[HSE06] K2MgBrClI2 [Immm, #71] (remark: doubtful: the cell and its end members may not have kept one structure): mixing enthalpy with respect to I4/mmm K2MgCl2I2 and I4/mmm K2MgBr2I2 = 0.569 meV atom⁻¹